Relaxed structures from a DFT study of the reaction Al-O + CH3OH → Al-OCH3 + H-O of one molecule with one Al-O bond in amorphous LaAlO3

They can include metastable forms, forms that only their symmetry keeps from distorting, and reference structures, such as a clean host or a free molecule. Many lattices were held, and may come from another functional. Learned potentials proposed many of the starting structures, and made any amorphous part.

A cell of the film with the gas or its products, at a minimum along the reaction's path (21 Al, 1 C, 4 H, 21 La and 64 O atoms), relaxed in r2SCAN+rVV10:
111
Lattice="11.4109 -0.0648 0.4733 -0.0711 11.2932 -0.0575 0.4808 -0.0543 11.5943" pbc="T T T"
O 3.349 9.2 0.109
La 1.08 8.507 0.399
O 6.138 9.185 0.771
La 4.809 11.13 0.884
O 9.278 2.723 0.989
Al 1.254 2.397 1.109
La 8.281 9.466 1.087
O 4.902 2.598 1.368
La 8.095 4.7 1.439
Al 0.478 5.515 1.543
Al 9.654 1.132 1.581
O 1.235 3.977 1.895
O 2.332 1.242 1.998
O 1.553 6.832 2.086
O 0.484 9.983 2.116
La 3.581 4.764 2.293
O 11.236 1.448 2.422
O 4.85 6.765 2.351
Al 0.983 0.3 2.627
O 8.757 0.112 2.73
Al 5.685 2.424 2.923
O 10.394 5.25 2.913
O 9.94 8.103 2.897
O 7.108 3.386 3.068
O 5.314 0.706 3.293
O 7.802 6.33 3.416
Al 9.505 6.577 3.602
Al 2.163 7.446 3.631
Al 5.009 8.023 3.599
O 3.374 8.72 3.726
O 6.173 9.412 3.686
Al 11.034 9.054 3.894
O 4.606 3.402 3.969
O 1.174 0.261 4.342
O 2.76 5.986 4.317
Al 9.146 0.024 4.412
O 0.818 8.282 4.415
La 3.082 1.658 4.573
La 10.833 3.347 4.61
Al 5.88 11.006 4.559
O 1.792 3.435 4.836
La 6.345 4.892 4.861
O 9.982 9.955 4.937
O 5.505 7.248 5.14
O 9.683 1.439 5.195
O 9.741 6.786 5.341
La 7.646 8.306 5.323
O 7.582 10.869 5.268
O 8.755 4.18 5.441
O 6.139 1.492 5.643
Al 2.414 4.925 5.636
La 2.541 9.774 5.863
O 4.903 10.416 5.937
H 4.587 2.751 6.209
H 7.573 11.071 6.221
O 0.925 5.395 6.407
Al 8.923 5.611 6.386
C 5.089 1.811 6.505
H 4.33 1.026 6.57
O 2.343 0.748 6.705
O 3.818 4.904 6.709
O 7.439 6.417 6.773
La 11.348 0.588 6.957
La 8.117 2.341 7.147
O 10.735 2.894 7.077
O 6.471 3.942 7.095
La 11.268 7.512 7.126
O 0.448 9.769 7.107
O 2.555 7.881 7.151
O 6.837 9.133 7.425
H 5.401 1.905 7.545
Al 5.614 10.403 7.579
La 4.985 7.226 7.654
O 9.852 5.361 7.833
Al 4.91 4.146 7.86
Al 11.305 4.336 7.863
O 6.622 0.403 8.307
O 9.393 8.231 8.348
O 4.382 9.631 8.54
O 9.228 0.733 8.769
Al 2.081 8.026 8.824
O 0.365 0.873 8.858
O 0.539 3.996 8.931
Al 7.81 8.705 8.869
O 4.04 3.101 8.978
O 5.302 5.385 9.033
O 0.566 7.156 9.022
La 2.543 1.299 9.117
La 7.869 5.485 9.338
O 8.032 3.136 9.46
O 6.716 7.566 9.594
Al 7.739 0.282 9.691
O 1.907 9.577 9.741
La 10.675 10.019 9.727
O 3.306 7.221 9.773
La 2.525 4.89 9.949
Al 3.644 9.891 10.113
O 8.182 9.93 10.061
La 10.342 2.413 10.284
O 4.043 0.263 10.581
La 5.834 3.035 10.795
Al 10.937 6.649 10.875
O 1.719 2.549 11.007
O 9.597 5.585 10.962
O 6.955 0.882 11.145
O 6.871 5.053 11.55
O 0.789 6.047 11.501
La 5.361 7.11 11.509
O 10.654 8.29 11.528
O 3.984 4.986 11.662
O 10.209 0.014 11.791

A cell of the film after the reaction (21 Al, 1 C, 4 H, 21 La and 64 O atoms), relaxed in r2SCAN+rVV10:
111
Lattice="11.4109 -0.0648 0.4733 -0.0711 11.2932 -0.0575 0.4808 -0.0543 11.5943" pbc="T T T"
O 0.454 6.192 0.019
O 3.669 5.175 0.136
O 3.316 9.011 0.169
O 10.063 0.017 0.435
La 1.044 8.805 0.618
La 4.572 10.963 0.915
O 6.199 9.197 0.974
Al 1.89 2.299 1.243
O 9.491 2.644 1.285
La 8.368 9.57 1.294
O 2.209 0.425 1.389
La 8.13 4.62 1.428
O 3.718 2.508 1.547
Al 0.597 5.552 1.646
O 6.122 3.449 1.737
Al 10.104 1.086 1.836
O 1.388 4.006 2.01
O 1.59 6.926 2.224
O 0.203 1.599 2.322
La 3.627 4.876 2.418
O 4.925 6.846 2.545
O 0.369 9.989 2.523
Al 5.171 2.266 2.692
Al 1.275 0.208 2.868
O 9.182 0.036 2.963
O 10.503 5.277 3.017
O 9.717 8.098 3.082
O 4.572 0.608 3.377
O 6.711 1.406 3.453
H 7.406 3.31 3.494
O 7.798 5.983 3.466
H 8.653 2.111 3.676
Al 9.447 6.479 3.69
Al 2.109 7.432 3.835
Al 4.995 8.106 3.755
O 6.179 9.484 3.817
C 7.622 2.336 3.942
O 4.732 3.417 4.014
O 3.342 8.69 3.971
Al 10.875 8.959 4.124
Al 5.887 11.183 4.305
O 2.696 5.922 4.475
O 1.75 0.344 4.552
La 11.087 3.319 4.579
O 0.72 8.208 4.579
Al 9.312 0.025 4.694
H 7.536 2.432 5.016
La 6.232 4.963 5
O 1.771 3.285 5.207
O 9.816 9.781 5.247
O 5.513 7.327 5.28
O 7.638 -0.037 5.398
O 10.11 1.36 5.416
La 3.634 1.855 5.419
O 9.635 6.794 5.425
La 7.675 8.377 5.487
O 8.846 4.076 5.59
Al 2.29 4.9 5.819
O 5.019 11.107 5.915
La 2.643 9.838 6.053
H 7.493 10.911 6.254
O 0.745 5.388 6.437
Al 8.93 5.546 6.452
La 0.328 0.933 6.689
O 5.952 3.208 6.736
O 7.354 6.224 6.811
O 3.693 4.785 6.886
O 2.355 7.821 7.149
O 2.646 0.8 7.203
La 11.168 7.621 7.225
O 0.411 9.924 7.202
O 6.863 9.446 7.398
La 8.185 2.349 7.506
Al 5.55 10.679 7.582
O 10.589 2.865 7.677
La 4.932 7.148 7.719
Al 4.869 3.915 7.918
O 9.807 5.48 7.946
Al 11.226 4.431 8.081
O 4.27 9.61 8.181
O 9.21 8.294 8.432
O 6.558 0.593 8.482
Al 1.972 8.003 8.841
O 5.516 5.209 8.906
Al 7.669 8.919 8.934
O 0.443 0.921 9.069
O 0.55 4.211 9.144
O 0.481 7.16 9.095
O 4.043 3.005 9.172
O 9.14 0.907 9.256
O 7.891 3.404 9.519
La 7.957 5.766 9.467
O 6.506 7.757 9.529
La 2.704 1.066 9.571
O 3.456 7.454 9.645
O 1.911 9.534 9.795
La 10.616 10.13 9.828
Al 7.564 0.405 9.969
Al 3.742 9.413 9.971
La 2.568 4.805 10.111
O 8.06 10.037 10.22
O 4.315 11.041 10.341
La 10.509 2.471 10.494
La 5.873 3.303 11.041
O 9.723 5.536 11.137
Al 11.018 6.67 11.055
O 1.93 2.641 11.179
O 6.766 1.05 11.387
O 7.013 5.41 11.556
La 5.496 7.205 11.74
O 10.652 8.318 11.665

A cell of the film after the reaction (21 Al, 1 C, 4 H, 21 La and 64 O atoms), relaxed in r2SCAN+rVV10:
111
Lattice="11.3335 0.2882 -0.0086 0.2871 11.6971 -0.0425 -0.0135 -0.0481 11.3917" pbc="T T T"
Al 6.581 5.684 0.002
O 10.832 7.537 0.022
O 0.835 9.916 0.039
Al 2.567 9.628 0.12
Al 10.724 9.25 0.402
O 3.064 7.994 0.478
La 11.187 1.13 0.646
Al 2.2 3.796 0.592
O 5.115 1.317 0.845
O 8.064 6.217 0.792
O 9.326 2.792 0.948
O 5.403 6.63 0.912
O 8.181 11.493 1.022
H 8.093 0.743 1.086
O 1.548 5.357 1.084
La 10.287 5.362 1.09
Al 5.317 3.018 1.192
O 3.308 10.753 1.211
O 0.998 2.73 1.283
O 3.681 3.557 1.465
Al 4.094 7.405 1.791
O 7.642 9.259 1.968
La 5.74 10.87 2.051
O 10.433 9.521 2.167
Al 8.874 10.456 2.456
O 4.926 8.699 2.645
O 6.255 3.123 2.684
Al 2.485 10.688 2.745
O 0.971 0.233 2.799
Al 1.775 5.748 2.842
La 7.226 7.26 2.836
O 9.374 0.409 2.969
La 2.514 2.046 3.145
La 8.625 2.947 3.083
O 3.332 6.523 3.084
O 0.378 6.764 3.095
O 9.12 5.217 3.201
Al 11.508 8.734 3.394
O 1.743 9.281 3.514
O 6.419 0.498 3.95
O 1.993 4.327 3.901
O 3.685 11.213 3.908
Al 5.964 2.164 4.155
O 8.377 10.166 4.218
C 9.552 0.675 4.329
H 10.365 1.401 4.494
O 4.347 2.411 4.643
H 8.656 1.118 4.802
O 5.821 6.957 4.769
La 4.338 5.008 4.936
Al 9.538 5.519 4.919
O 8.775 7.258 4.86
La 4.136 8.795 4.885
H 9.942 11.47 4.894
O 10.816 9.16 5.03
O 9.879 3.448 5.106
O 7.118 2.949 5.174
Al 7.222 11.103 5.249
Al 9.056 8.939 5.295
La 0.975 11.163 5.26
O 1.736 1.495 5.353
O 11.057 5.8 5.727
O 5.698 10.351 5.787
La 1.151 3.639 6.076
Al 8.466 3.243 6.199
O 3.023 7.095 6.188
La 3.837 0.637 6.351
O 8.436 5.01 6.363
O 7.368 0.437 6.631
O 7.875 9.288 6.557
O 3.268 3.983 6.702
O 2.569 10.505 6.718
La 7.222 6.894 6.828
La 0.654 7.331 6.766
O 5.259 5.623 7.123
O 11.187 11.918 7.258
Al 4.146 6.946 7.521
Al 6.383 9.809 7.531
O 5.226 8.372 7.594
O 9.041 2.64 7.76
O 9.519 7.102 7.961
La 10.223 4.919 8.146
Al 6.727 0.82 8.192
Al 10.412 1.604 8.229
O 0.447 2.487 8.24
O 0.983 5.507 8.193
O 5.627 11.352 8.187
O 3.292 1.756 8.479
O 6.208 2.46 8.562
La 4.489 3.997 8.658
O 0.917 8.308 8.821
La 1.282 10.515 8.824
O 3.693 6.587 9.159
O 7.218 9.312 9.166
Al 1.812 2.227 9.328
O 7.47 0.423 9.746
O 6.665 6.359 9.786
O 10.146 1.32 9.931
La 8.788 7.548 10.025
O 3.327 9.909 9.972
O 2.33 3.688 10.234
La 1.599 6.514 10.187
La 5.183 8.274 10.171
La 4.197 0.312 10.312
La 8.183 2.698 10.267
O 9.587 4.861 10.281
O 1.655 0.809 10.369
Al 7.733 10.572 10.554
O 9.325 9.743 10.86
O 6.016 10.32 11.167
O 6.171 3.914 11.341

A cell of the film with the gas or its products, at a minimum along the reaction's path (21 Al, 1 C, 4 H, 21 La and 64 O atoms), relaxed in r2SCAN+rVV10:
111
Lattice="11.4109 -0.0648 0.4733 -0.0711 11.2932 -0.0575 0.4808 -0.0543 11.5943" pbc="T T T"
H 0.439 0.394 0.043
O 0.285 6.376 0.027
H 0.098 9.985 0.229
H 1.796 10.698 0.164
O 3.228 6.27 0.298
La 5.432 7.401 0.283
La 1.892 8.204 0.709
La 4.953 0.013 0.92
O 9.481 2.917 1.068
O 6.37 9.424 1.05
Al 1.326 2.389 1.174
O 4.874 2.82 1.198
La 8.548 9.652 1.231
La 8.154 4.77 1.44
Al 9.782 1.305 1.645
O 1.301 4.108 1.624
Al 0.381 5.599 1.6
O 2.488 1.234 1.87
La 3.52 4.982 2.276
O 0.743 10.029 2.341
O 1.418 6.732 2.463
O 11.384 1.495 2.569
O 5.032 6.757 2.56
Al 5.655 2.616 2.746
O 8.878 0.3 2.772
Al 1.28 0.367 2.815
O 10.314 5.286 2.945
O 10.009 8.182 2.881
O 7.132 3.462 3.024
O 5.456 0.945 3.321
O 7.798 6.398 3.347
Al 9.478 6.691 3.59
O 4.633 3.61 3.804
Al 4.992 8.031 3.777
O 3.334 8.651 3.778
O 6.127 9.412 3.847
Al 11.076 9.143 3.919
Al 2.091 7.416 3.959
Al 5.968 11.057 4.423
Al 9.081 0.162 4.494
O 1.656 0.364 4.505
O 2.865 5.955 4.462
O 0.761 8.372 4.564
La 10.785 3.472 4.669
O 1.633 3.357 4.751
La 6.345 4.976 4.779
O 9.887 10 4.892
O 9.821 1.521 5.241
La 3.602 1.992 5.184
O 7.549 0.025 5.323
O 9.7 6.845 5.328
O 5.482 7.291 5.29
La 7.729 8.542 5.494
O 8.582 4.209 5.564
Al 2.232 4.812 5.6
O 4.841 11.08 5.797
La 2.587 9.933 5.975
O 0.779 5.463 6.285
Al 8.898 5.688 6.391
O 5.808 2.918 6.506
O 3.546 4.239 6.554
O 7.402 6.457 6.761
La 11.593 0.912 6.906
O 2.549 0.978 6.951
O 2.379 7.902 6.972
La 8.028 2.217 7.051
La 11.179 7.718 7.139
O 0.398 10.022 7.1
O 10.617 3.065 7.194
O 6.608 9.336 7.356
Al 5.521 10.741 7.411
La 5.033 7.061 7.601
Al 4.782 3.782 7.686
O 9.836 5.594 7.848
Al 11.242 4.516 7.931
O 9.119 8.479 8.071
O 4.207 9.888 8.226
O 6.391 0.693 8.378
O 5.8 4.991 8.419
Al 2.117 7.427 8.617
O 9.065 0.805 8.794
O 3.228 6.137 8.838
Al 7.565 8.841 8.77
O 0.461 4.207 9.025
O 0.432 7.158 8.96
O 11.683 1.101 9.2
La 2.565 1.262 9.219
O 4.017 3.14 9.164
O 8.07 3.309 9.307
La 7.963 5.65 9.342
O 6.528 7.618 9.488
La 10.38 10.246 9.54
Al 7.572 0.377 9.665
H 1.727 9.553 9.791
O 2.599 8.583 9.861
Al 3.973 9.758 9.962
O 7.873 10.011 9.999
O 1.255 10.493 9.963
La 10.263 2.505 10.251
La 2.343 4.695 10.304
O 4.158 0.13 10.541
La 5.994 3.102 10.576
Al 10.926 6.883 10.941
O 1.682 2.479 11.059
O 9.603 5.767 11.065
O 7.006 1.08 11.158
O 10.412 8.513 11.316
C 1.252 10.654 11.363
O 6.853 5.133 11.496
O 4.372 9.129 11.588
O 10.121 0.264 11.773

A cell of the film with the gas or its products, at a minimum along the reaction's path (21 Al, 1 C, 4 H, 21 La and 64 O atoms), relaxed in r2SCAN+rVV10:
111
Lattice="11.4109 -0.0648 0.4733 -0.0711 11.2932 -0.0575 0.4808 -0.0543 11.5943" pbc="T T T"
O 1.863 11.183 0.184
La 1.237 8.741 0.501
La 4.969 11.148 0.709
O 6.25 9.238 0.855
H 2.209 0.622 1.023
O 9.399 2.871 1.006
O 4.88 2.623 1.25
La 8.41 9.544 1.174
H 11.272 10.854 1.175
Al 1.122 2.614 1.263
La 8.147 4.798 1.458
Al 0.452 5.725 1.611
Al 9.61 1.269 1.655
O 2.287 1.454 2.026
O 1.166 4.176 2.03
O 1.565 7.004 2.138
La 3.527 4.756 2.259
O 4.878 6.721 2.432
O 0.585 10.177 2.441
O 11.212 1.604 2.627
O 8.815 0.177 2.789
Al 5.664 2.489 2.789
O 10.363 5.381 2.947
O 9.991 8.207 2.9
Al 1.086 0.518 2.964
O 7.106 3.422 3.011
O 5.417 0.828 3.333
O 7.78 6.411 3.379
Al 9.464 6.705 3.607
Al 2.131 7.473 3.748
Al 5.01 7.983 3.671
O 6.2 9.349 3.739
O 4.628 3.474 3.875
O 3.393 8.688 3.86
Al 11.014 9.146 3.998
O 2.646 5.922 4.317
Al 5.973 10.961 4.408
Al 9.074 0.126 4.521
O 0.77 8.312 4.499
O 1.622 0.4 4.599
La 10.882 3.49 4.72
La 6.328 4.93 4.778
O 1.776 3.29 5.047
O 9.826 9.951 4.989
O 9.92 1.47 5.203
O 5.491 7.251 5.208
O 7.526 0.039 5.318
La 3.624 1.872 5.287
O 9.655 6.836 5.357
La 7.685 8.452 5.449
O 8.638 4.163 5.512
Al 2.287 4.896 5.664
O 4.868 10.931 5.809
La 2.599 9.84 5.998
O 0.743 5.373 6.311
Al 8.868 5.63 6.39
O 5.769 3.04 6.519
O 3.656 4.822 6.761
O 7.335 6.314 6.775
La 11.608 0.851 7.014
La 8.033 2.17 7.042
O 2.382 7.822 7.046
O 2.59 0.846 7.098
La 11.222 7.596 7.131
O 0.359 9.925 7.084
O 10.573 2.963 7.243
O 6.742 9.253 7.365
Al 5.576 10.599 7.426
La 4.965 7.074 7.614
Al 4.799 3.88 7.72
O 9.814 5.53 7.837
Al 11.187 4.429 7.941
O 4.313 9.598 8.174
O 6.492 0.593 8.276
O 9.226 8.312 8.276
O 5.641 5.043 8.707
O 9.142 0.736 8.756
Al 2.086 7.917 8.764
Al 7.639 8.772 8.824
O 3.914 3.062 9.007
O 0.358 4.133 9.043
O 0.519 7.162 9.001
O 8.032 3.267 9.222
O 11.74 0.9 9.382
La 2.6 1.192 9.404
La 7.96 5.624 9.372
O 3.402 7.048 9.519
O 6.564 7.583 9.513
Al 7.617 0.344 9.631
O 2.084 9.458 9.635
La 10.474 10.118 9.586
Al 3.838 9.73 9.89
La 2.427 4.852 9.997
O 7.984 9.986 10.011
La 10.163 2.427 10.224
O 4.504 0.053 10.283
H 0.826 10.662 10.6
La 5.852 3.155 10.675
Al 10.993 6.851 10.958
O 7.046 1.081 11.105
O 9.545 5.946 11.12
O 1.815 2.757 11.166
H 0.758 0.982 11.322
O 6.931 5.07 11.513
O 10.805 8.535 11.52
O 4.03 9.003 11.507
C 1.034 -0.041 11.552
O 4.048 5.097 11.628
O 0.835 6.218 11.552
La 5.464 7.113 11.615
O 9.929 0.187 11.798

A cell of the film with the gas or its products, at a minimum along the reaction's path (21 Al, 1 C, 4 H, 21 La and 64 O atoms), relaxed in r2SCAN+rVV10:
111
Lattice="11.4109 -0.0648 0.4733 -0.0711 11.2932 -0.0575 0.4808 -0.0543 11.5943" pbc="T T T"
O 3.092 6.233 0.205
O 3.624 9.378 0.197
La 1.554 8.305 0.325
H 0.254 10.462 0.264
H 1.882 11.208 0.405
O 6.384 9.319 0.936
La 5.076 -0.029 0.998
O 4.949 2.658 1.147
O 9.415 2.872 1.134
La 8.564 9.553 1.153
Al 1.378 2.441 1.338
La 8.021 4.786 1.43
Al 0.335 5.66 1.625
Al 9.758 1.247 1.681
O 1.21 4.147 1.823
O 2.47 1.365 2.241
La 3.483 5.086 2.224
O 1.339 6.959 2.284
O 0.602 10.04 2.326
O 4.857 6.888 2.527
O 11.361 1.478 2.563
Al 5.622 2.619 2.743
O 8.876 0.186 2.789
Al 1.181 0.337 2.891
O 10.247 5.343 2.942
O 9.846 8.197 2.876
O 7.081 3.48 3.066
O 7.675 6.349 3.345
O 5.439 0.974 3.381
Al 9.341 6.696 3.586
O 4.532 3.629 3.711
Al 1.997 7.529 3.831
Al 4.902 8.08 3.825
Al 10.961 9.122 3.897
O 6.034 9.459 3.861
O 3.265 8.731 3.953
O 2.571 5.979 4.356
Al 9.043 0.083 4.528
La 10.66 3.411 4.52
O 0.645 8.36 4.549
Al 5.922 11.091 4.487
O 1.484 0.299 4.594
O 1.434 3.406 4.859
La 6.254 4.929 4.852
La 3.421 1.959 4.993
O 9.811 9.916 4.968
O 9.802 1.462 5.239
O 9.608 6.856 5.317
O 5.404 7.293 5.32
O 7.517 -0.001 5.375
O 8.58 4.191 5.549
Al 2.207 4.816 5.577
La 7.585 8.534 5.581
O 4.8 11.169 5.85
La 2.576 9.97 6.061
O 3.677 4.291 6.324
Al 8.848 5.676 6.383
O 5.895 2.965 6.528
O 1.016 5.537 6.705
O 7.333 6.396 6.772
O 2.449 1.18 6.9
La 11.536 0.975 6.998
La 8.041 2.195 7.056
O 2.481 7.904 7.059
La 10.982 7.913 7.075
O 10.596 3.12 7.189
O 0.413 10.06 7.156
O 6.376 9.344 7.508
Al 5.441 10.867 7.502
Al 4.756 3.805 7.627
La 4.96 7.044 7.721
O 9.831 5.663 7.817
O 8.963 8.546 7.834
Al 1.799 6.592 7.949
Al 11.154 4.518 8.028
O 3.931 10.434 8.285
O 6.547 0.674 8.442
O 5.75 4.993 8.455
O 3.108 5.736 8.599
O 9.247 0.75 8.779
H 3.027 8.336 8.81
Al 7.546 8.868 8.789
O 0.388 1.084 8.949
O 0.44 7.151 8.909
O 4.046 3.067 9.061
La 2.698 1.227 9.19
O 8.122 3.267 9.317
La 7.888 5.602 9.364
O 6.602 7.601 9.533
O 11.688 4.172 9.639
O 3.589 8.233 9.612
Al 7.777 0.304 9.686
La 10.721 10.231 9.72
O 8.137 9.936 10.021
Al 3.833 9.981 10.068
O 1.967 10.203 10.194
La 10.19 2.432 10.335
La 2.362 4.64 10.386
La 5.988 2.883 10.532
O 4.474 0.317 10.626
Al 10.943 6.843 10.907
H 1.138 0.592 11.095
O 9.411 6.079 11.126
O 7.271 1.032 11.185
O 2.024 2.517 11.227
C 1.524 10.941 11.328
O 6.729 5.086 11.502
O 10.892 8.527 11.468
O 0.687 6.137 11.559
O 10.187 0.208 11.812
La 5.667 7.399 11.76
